Relaxed structures from a DFT study of interstitial W at the 90° Shockley partial in Si (Fd-3m)

They can include metastable forms and reference structures, such as a clean host or a free molecule. Learned potentials proposed many of the starting structures, and made any amorphous part.

The defect in the dipole's cell (Si576W), relaxed in r2SCAN:
577
Lattice="18.8433 -18.9121 -0.0004 21.0148 18.9121 -0.0003 0 0 15.3992" pbc="T T T"
Si 16.468 -12.983 0.027
Si 23.085 -12.99 0.044
Si 18.68 -12.198 0.03
Si 25.257 -12.156 0.045
Si 11.93 -9.856 0.019
Si 25.219 -9.822 0.005
Si 7.475 -6.662 0.041
Si 9.704 -5.793 0.04
Si 31.816 -2.833 0.002
Si 27.88 0.4 0.038
Si 28.392 2.7 0.002
Si 35.386 2.769 0.048
Si 30.763 3.351 0.027
Si 30.729 5.776 0.021
Si 32.958 6.657 0.026
Si 26.254 9.053 0.006
Si 28.495 9.851 0.023
Si 15.181 12.165 0.002
Si 21.757 12.211 0.022
Si 17.356 12.999 0.01
Si 23.973 12.998 0.036
Si 17.273 15.349 0.036
Si 21.016 -16.151 0.08
Si 16.578 -15.341 0.052
Si 9.694 -3.376 0.063
Si 5.075 -2.751 0.092
Si 31.648 -0.436 0.088
Si 38.036 -0.386 0.098
Si 35.815 0.425 0.095
Si 8.646 2.901 0.13
Si 4.347 3.569 0.092
Si 23.879 15.357 0.067
Si 19.448 16.161 0.051
Si 4.753 -0.393 0.238
Si 2.501 0.404 0.152
Si 9.091 0.622 0.527
Si 11.355 0.632 1.431
Si 15.729 -0.395 1.708
Si 13.142 -3.476 1.829
Si 15.44 -2.741 1.834
Si 22.344 -0.387 1.841
Si 17.987 0.397 1.784
Si 18.274 2.746 1.835
Si 11.772 2.914 1.791
Si 13.985 3.602 1.815
Si 15.328 -12.206 1.948
Si 15.294 -9.838 1.922
Si 21.938 -9.849 1.928
Si 28.517 -9.79 1.888
Si 17.523 -9.055 1.918
Si 10.813 -9.033 1.947
Si 24.132 -9.045 1.928
Si 30.743 -6.768 1.917
Si 17.549 -6.693 1.886
Si 24.139 -6.705 1.9
Si 32.924 -5.957 1.912
Si 13.08 -5.858 1.879
Si 19.779 -5.902 1.889
Si 26.34 -5.939 1.898
Si 26.398 -3.608 1.875
Si 32.864 -3.621 1.938
Si 19.881 -3.544 1.86
Si 28.593 -2.881 1.922
Si 22.113 -2.739 1.872
Si 24.579 0.421 1.864
Si 24.946 2.76 1.881
Si 27.245 3.507 1.918
Si 20.509 3.551 1.858
Si 14.05 5.942 1.854
Si 20.625 5.91 1.883
Si 27.328 5.878 1.92
Si 29.598 6.617 1.94
Si 16.256 6.708 1.874
Si 22.859 6.701 1.898
Si 9.686 6.804 1.873
Si 29.61 9.024 1.945
Si 16.281 9.052 1.902
Si 22.897 9.063 1.92
Si 11.9 9.82 1.883
Si 25.13 9.845 1.933
Si 18.479 9.855 1.912
Si 18.446 12.209 1.938
Si 17.707 -16.142 1.988
Si 19.902 -15.35 1.997
Si 13.105 -13.013 1.955
Si 19.789 -12.995 1.962
Si 21.984 -12.201 1.964
Si 10.824 -6.627 1.953
Si 6.321 -5.891 1.971
Si 6.25 -3.518 2.006
Si 35.015 -2.758 1.955
Si 8.469 -2.651 2.023
Si 34.775 -0.398 2.015
Si 39.059 0.413 2.043
Si 31.995 2.659 1.973
Si 5.443 2.769 2.028
Si 34.206 3.532 1.969
Si 7.569 3.664 2.042
Si 7.508 5.996 1.976
Si 25.109 12.216 1.957
Si 20.645 13.002 1.95
Si 20.549 15.358 1.979
Si 22.746 16.151 1.998
Si 1.442 -0.399 2.072
Si 32.549 0.335 2.093
Si 5.816 0.421 2.191
Si 29.364 -0.617 2.287
Si 8.092 -0.312 2.384
Si 12.37 -0.304 3.426
Si 14.66 0.408 3.609
Si 12.022 -2.647 3.745
Si 19.042 -0.399 3.727
Si 14.991 2.753 3.733
Si 10.772 3.763 3.742
Si 18.633 -9.845 3.849
Si 14.164 -9.055 3.843
Si 20.846 -9.052 3.848
Si 27.414 -9.05 3.817
Si 14.19 -6.673 3.809
Si 20.868 -6.695 3.819
Si 27.409 -6.732 3.819
Si 29.621 -6.038 3.825
Si 16.441 -5.905 3.806
Si 23.079 -5.893 3.823
Si 29.646 -3.731 3.828
Si 16.537 -3.542 3.768
Si 23.18 -3.539 3.798
Si 18.795 -2.753 3.781
Si 25.399 -2.75 3.806
Si 25.643 -0.399 3.768
Si 27.883 0.334 3.813
Si 21.281 0.413 3.762
Si 28.366 2.668 3.831
Si 21.588 2.762 3.787
Si 17.213 3.54 3.763
Si 23.848 3.555 3.807
Si 17.321 5.897 3.794
Si 23.961 5.916 3.825
Si 10.778 6.068 3.785
Si 12.996 6.747 3.783
Si 19.536 6.699 3.81
Si 26.216 6.686 3.845
Si 13.001 9.069 3.807
Si 19.571 9.057 3.834
Si 21.787 9.849 3.848
Si 15.194 9.854 3.823
Si 15.163 12.193 3.849
Si 21.015 -16.153 3.931
Si 16.564 -15.35 3.905
Si 16.46 -12.992 3.879
Si 23.084 -12.993 3.895
Si 18.673 -12.204 3.881
Si 25.255 -12.159 3.895
Si 11.926 -9.861 3.87
Si 25.218 -9.826 3.856
Si 7.476 -6.663 3.891
Si 9.705 -5.793 3.89
Si 9.696 -3.376 3.912
Si 31.786 -2.88 3.865
Si 5.076 -2.752 3.942
Si 31.29 -0.593 3.864
Si 35.37 2.753 3.904
Si 30.717 3.362 3.873
Si 4.346 3.567 3.943
Si 30.713 5.78 3.868
Si 32.947 6.651 3.875
Si 26.251 9.061 3.86
Si 28.495 9.849 3.873
Si 21.758 12.208 3.872
Si 17.345 13.006 3.862
Si 23.974 12.995 3.886
Si 17.248 15.356 3.89
Si 23.881 15.355 3.918
Si 19.429 16.161 3.902
Si 37.983 -0.391 3.963
Si 2.504 0.403 4.008
Si 35.735 0.401 3.978
Si 8.648 2.899 3.98
Si 4.755 -0.394 4.091
Si 9.096 0.621 4.376
Si 11.36 0.632 5.28
Si 15.727 -0.394 5.564
Si 17.983 0.397 5.647
Si 11.774 2.914 5.641
Si 28.517 -9.795 5.736
Si 30.733 -6.784 5.739
Si 17.546 -6.698 5.736
Si 24.147 -6.699 5.749
Si 13.079 -5.858 5.729
Si 19.777 -5.905 5.739
Si 26.348 -5.924 5.738
Si 26.425 -3.59 5.725
Si 13.142 -3.476 5.68
Si 19.882 -3.546 5.71
Si 28.615 -2.831 5.724
Si 15.439 -2.742 5.686
Si 22.115 -2.739 5.72
Si 28.994 -0.526 5.675
Si 22.345 -0.385 5.687
Si 24.581 0.409 5.691
Si 18.274 2.746 5.689
Si 24.948 2.751 5.728
Si 27.25 3.497 5.75
Si 13.986 3.603 5.665
Si 20.509 3.551 5.715
Si 14.05 5.943 5.705
Si 20.625 5.91 5.736
Si 16.256 6.71 5.718
Si 9.685 6.802 5.723
Si 16.279 9.054 5.742
Si 11.9 9.813 5.731
Si 17.704 -16.145 5.835
Si 19.899 -15.351 5.846
Si 13.084 -13.04 5.802
Si 19.788 -12.996 5.811
Si 15.311 -12.222 5.797
Si 21.984 -12.201 5.813
Si 15.287 -9.849 5.771
Si 21.94 -9.848 5.777
Si 17.517 -9.061 5.768
Si 10.812 -9.034 5.797
Si 24.133 -9.041 5.776
Si 10.824 -6.628 5.803
Si 32.905 -5.954 5.775
Si 6.322 -5.893 5.821
Si 32.853 -3.618 5.806
Si 34.99 -2.742 5.81
Si 31.927 2.637 5.807
Si 34.162 3.496 5.814
Si 27.326 5.87 5.767
Si 7.508 5.993 5.826
Si 29.593 6.615 5.793
Si 22.858 6.7 5.754
Si 29.609 9.022 5.798
Si 22.897 9.062 5.773
Si 25.129 9.847 5.788
Si 18.477 9.855 5.759
Si 18.443 12.208 5.783
Si 25.109 12.216 5.809
Si 20.643 13.001 5.797
Si 20.544 15.356 5.822
Si 22.742 16.148 5.845
Si 6.252 -3.519 5.855
Si 8.471 -2.652 5.872
Si 1.434 -0.402 5.919
Si 34.567 -0.399 5.861
Si 32.2 0.262 5.889
Si 39.046 0.408 5.885
Si 5.444 2.767 5.878
Si 7.57 3.662 5.892
Si 5.823 0.421 6.039
Si 8.097 -0.313 6.232
Si 12.367 -0.304 7.278
Si 27.854 0.32 7.515
Si 14.656 0.409 7.462
Si 29.631 -3.753 7.625
Si 16.541 -3.542 7.618
Si 23.181 -3.538 7.648
Si 18.8 -2.753 7.632
Si 25.397 -2.745 7.642
Si 12.021 -2.647 7.595
Si 19.056 -0.4 7.584
Si 25.622 -0.393 7.614
Si 21.303 0.408 7.622
Si 14.989 2.754 7.585
Si 21.595 2.758 7.641
Si 17.21 3.544 7.614
Si 10.772 3.762 7.592
Si 17.318 5.901 7.643
Si 10.778 6.067 7.635
Si 12.995 6.748 7.636
Si 16.557 -15.353 7.749
Si 16.456 -12.994 7.724
Si 23.085 -12.993 7.743
Si 18.671 -12.205 7.728
Si 25.255 -12.158 7.744
Si 11.925 -9.862 7.718
Si 18.633 -9.846 7.697
Si 25.22 -9.826 7.703
Si 14.162 -9.056 7.692
Si 20.846 -9.052 7.697
Si 27.414 -9.05 7.663
Si 7.476 -6.664 7.742
Si 14.19 -6.674 7.659
Si 20.87 -6.695 7.668
Si 27.412 -6.732 7.657
Si 29.627 -6.052 7.651
Si 16.442 -5.905 7.655
Si 23.081 -5.892 7.67
Si 9.704 -5.794 7.74
Si 31.755 -2.868 7.737
Si 28.353 2.647 7.666
Si 35.36 2.75 7.741
Si 30.708 3.354 7.722
Si 23.858 3.545 7.659
Si 30.71 5.774 7.722
Si 23.966 5.908 7.677
Si 32.943 6.648 7.724
Si 19.534 6.7 7.661
Si 26.219 6.678 7.694
Si 12.998 9.07 7.657
Si 19.57 9.058 7.683
Si 26.253 9.056 7.712
Si 15.197 9.84 7.668
Si 21.786 9.85 7.698
Si 28.495 9.849 7.724
Si 15.168 12.172 7.686
Si 21.757 12.209 7.72
Si 17.342 13.006 7.706
Si 23.973 12.994 7.737
Si 17.252 15.358 7.725
Si 19.43 16.16 7.746
Si 21.017 -16.153 7.777
Si 9.696 -3.377 7.763
Si 5.076 -2.753 7.79
Si 37.948 -0.395 7.788
Si 2.513 0.403 7.845
Si 35.682 0.392 7.773
Si 8.648 2.899 7.829
Si 4.347 3.567 7.791
Si 23.88 15.354 7.765
Si 31.22 -0.588 7.936
Si 4.761 -0.395 7.935
Si 9.095 0.621 8.227
Si 11.357 0.632 9.131
Si 29.048 -0.585 9.259
Si 15.728 -0.394 9.415
Si 13.142 -3.476 9.529
Si 28.649 -2.876 9.535
Si 15.439 -2.741 9.535
Si 17.986 0.398 9.496
Si 18.274 2.747 9.539
Si 11.773 2.914 9.492
Si 13.985 3.604 9.517
Si 13.096 -13.022 9.65
Si 15.321 -12.212 9.645
Si 15.292 -9.842 9.62
Si 21.944 -9.844 9.626
Si 28.517 -9.792 9.583
Si 17.522 -9.056 9.617
Si 10.813 -9.033 9.646
Si 24.139 -9.035 9.623
Si 30.73 -6.769 9.582
Si 17.55 -6.694 9.585
Si 24.157 -6.692 9.596
Si 32.92 -5.985 9.613
Si 13.079 -5.857 9.579
Si 19.781 -5.902 9.588
Si 26.361 -5.917 9.578
Si 32.877 -3.66 9.625
Si 26.435 -3.579 9.563
Si 19.888 -3.543 9.563
Si 22.122 -2.737 9.572
Si 22.375 -0.386 9.555
Si 24.626 0.403 9.566
Si 24.959 2.747 9.586
Si 27.262 3.483 9.597
Si 20.511 3.551 9.564
Si 14.049 5.943 9.556
Si 20.625 5.909 9.586
Si 27.333 5.861 9.617
Si 29.596 6.618 9.644
Si 16.254 6.71 9.57
Si 22.86 6.699 9.602
Si 9.685 6.803 9.572
Si 29.609 9.024 9.648
Si 16.279 9.054 9.594
Si 22.897 9.062 9.622
Si 11.897 9.824 9.582
Si 25.13 9.843 9.639
Si 18.477 9.855 9.608
Si 18.444 12.208 9.627
Si 20.644 13.002 9.645
Si 17.706 -16.143 9.676
Si 19.901 -15.348 9.692
Si 19.791 -12.993 9.658
Si 21.987 -12.197 9.661
Si 10.824 -6.628 9.653
Si 6.321 -5.893 9.671
Si 6.251 -3.52 9.705
Si 35.005 -2.761 9.656
Si 8.469 -2.652 9.722
Si 1.44 -0.4 9.748
Si 34.661 -0.408 9.725
Si 39.056 0.412 9.696
Si 31.966 2.656 9.655
Si 5.444 2.768 9.727
Si 34.188 3.52 9.66
Si 7.57 3.663 9.741
Si 7.508 5.995 9.675
Si 25.109 12.214 9.66
Si 20.547 15.356 9.668
Si 22.744 16.15 9.691
Si 32.381 0.307 9.763
Si 5.821 0.421 9.888
Si 8.095 -0.313 10.083
Si 12.365 -0.304 11.127
Si 28.109 0.29 11.314
Si 14.653 0.409 11.31
Si 12.02 -2.648 11.444
Si 19.058 -0.398 11.434
Si 25.785 -0.4 11.444
Si 14.988 2.753 11.434
Si 10.771 3.763 11.442
Si 18.638 -9.84 11.546
Si 14.168 -9.05 11.541
Si 20.851 -9.047 11.546
Si 27.42 -9.039 11.51
Si 14.192 -6.669 11.508
Si 20.876 -6.689 11.516
Si 27.42 -6.717 11.504
Si 29.632 -6.01 11.499
Si 16.444 -5.902 11.504
Si 23.09 -5.886 11.516
Si 29.673 -3.694 11.486
Si 16.541 -3.54 11.467
Si 23.199 -3.531 11.497
Si 18.799 -2.75 11.48
Si 25.425 -2.739 11.484
Si 21.308 0.409 11.471
Si 28.415 2.651 11.505
Si 21.595 2.76 11.491
Si 17.21 3.543 11.463
Si 23.858 3.549 11.505
Si 17.318 5.9 11.492
Si 23.966 5.911 11.527
Si 10.777 6.069 11.484
Si 19.534 6.701 11.509
Si 26.224 6.669 11.544
Si 12.994 6.751 11.486
Si 12.998 9.074 11.504
Si 19.57 9.059 11.531
Si 15.198 9.841 11.523
Si 21.786 9.851 11.547
Si 15.173 12.174 11.541
Si 21.016 -16.151 11.625
Si 16.574 -15.343 11.597
Si 16.466 -12.985 11.573
Si 23.087 -12.99 11.592
Si 18.679 -12.199 11.577
Si 25.257 -12.153 11.593
Si 11.93 -9.853 11.568
Si 25.224 -9.819 11.552
Si 7.475 -6.664 11.592
Si 9.704 -5.794 11.59
Si 9.695 -3.377 11.613
Si 31.842 -2.913 11.57
Si 5.076 -2.751 11.639
Si 38.023 -0.389 11.622
Si 35.795 0.414 11.599
Si 35.382 2.762 11.587
Si 30.749 3.376 11.568
Si 4.347 3.57 11.64
Si 30.727 5.79 11.571
Si 32.958 6.661 11.574
Si 26.255 9.051 11.562
Si 28.495 9.848 11.575
Si 21.757 12.21 11.568
Si 17.351 12.999 11.556
Si 23.973 12.997 11.585
Si 17.263 15.348 11.576
Si 23.881 15.356 11.613
Si 19.44 16.16 11.595
Si 2.503 0.404 11.69
Si 8.647 2.9 11.679
Si 31.517 -0.612 11.761
Si 4.754 -0.394 11.782
Si 9.092 0.621 12.077
Si 29.457 -0.627 12.988
Si 11.355 0.632 12.981
Si 15.725 -0.395 13.261
Si 17.98 0.399 13.341
Si 11.772 2.914 13.341
Si 28.517 -9.787 13.431
Si 30.745 -6.759 13.413
Si 17.554 -6.689 13.434
Si 24.144 -6.7 13.448
Si 13.079 -5.857 13.428
Si 19.785 -5.899 13.436
Si 26.346 -5.931 13.426
Si 26.403 -3.598 13.429
Si 13.141 -3.476 13.379
Si 19.891 -3.54 13.408
Si 28.599 -2.872 13.387
Si 15.438 -2.742 13.384
Si 22.128 -2.737 13.415
Si 22.412 -0.389 13.382
Si 24.684 0.408 13.369
Si 18.272 2.748 13.387
Si 24.967 2.752 13.429
Si 27.273 3.46 13.435
Si 13.984 3.604 13.366
Si 20.508 3.553 13.411
Si 14.049 5.944 13.405
Si 20.624 5.912 13.434
Si 16.256 6.708 13.42
Si 22.857 6.702 13.45
Si 9.686 6.806 13.421
Si 16.281 9.051 13.445
Si 11.899 9.826 13.431
Si 17.71 -16.139 13.53
Si 19.904 -15.347 13.543
Si 13.112 -13.004 13.5
Si 19.792 -12.992 13.509
Si 15.335 -12.2 13.495
Si 21.987 -12.199 13.512
Si 15.298 -9.833 13.47
Si 21.941 -9.846 13.476
Si 17.528 -9.051 13.467
Si 10.814 -9.033 13.496
Si 24.135 -9.041 13.474
Si 10.824 -6.627 13.503
Si 32.937 -5.981 13.481
Si 6.32 -5.891 13.521
Si 32.892 -3.653 13.498
Si 35.032 -2.763 13.511
Si 32.634 0.361 13.541
Si 32.008 2.67 13.493
Si 34.216 3.542 13.513
Si 27.343 5.848 13.464
Si 7.508 5.997 13.524
Si 29.604 6.615 13.494
Si 29.611 9.023 13.499
Si 22.896 9.064 13.471
Si 25.129 9.846 13.485
Si 18.479 9.854 13.459
Si 18.448 12.207 13.48
Si 25.108 12.217 13.508
Si 20.647 13.002 13.496
Si 20.552 15.357 13.52
Si 22.748 16.151 13.542
Si 6.25 -3.518 13.555
Si 8.468 -2.651 13.572
Si 1.448 -0.397 13.607
Si 34.833 -0.398 13.551
Si 39.069 0.416 13.563
Si 5.442 2.769 13.577
Si 7.569 3.665 13.591
Si 5.814 0.421 13.738
Si 8.09 -0.313 13.933
Si 12.364 -0.304 14.977
Si 14.653 0.408 15.159
Si 16.542 -3.54 15.315
Si 23.179 -3.536 15.35
Si 18.801 -2.751 15.326
Si 12.02 -2.648 15.294
W 29.458 -1.366 15.344
Si 19.062 -0.399 15.268
Si 21.315 0.409 15.295
Si 14.988 2.753 15.282
Si 21.596 2.76 15.333
Si 17.209 3.544 15.313
Si 23.857 3.55 15.35
Si 10.771 3.764 15.291
Si 17.318 5.901 15.344
Si 10.778 6.07 15.334
Si 12.994 6.752 15.334
Si 18.637 -9.84 15.397
Si 14.168 -9.051 15.391
Si 27.419 -9.051 15.363
Si 20.849 -9.049 15.397
Si 14.192 -6.67 15.358
Si 20.871 -6.691 15.367
Si 27.385 -6.727 15.361
Si 29.626 -6.125 15.365
Si 16.445 -5.903 15.354
Si 23.083 -5.891 15.37
Si 29.689 -3.819 15.361
Si 25.399 -2.746 15.353
Si 25.646 -0.389 15.352
Si 23.966 5.912 15.371
Si 19.533 6.702 15.36
Si 26.223 6.672 15.385
Si 13 9.076 15.355
Si 19.57 9.06 15.383
Si 15.203 9.834 15.376
Si 21.785 9.852 15.397
